With rev-vdW-DF2, we obtain for HfSnZrSe5Te in Cm (remark: doubtful: it includes the strain energy of another functional's geometry) a ΔH_mix relative to Hf2ZrSe5Te (Cm) and Sn2ZrSe5Te (Cm) of 17.15 meV atom⁻¹.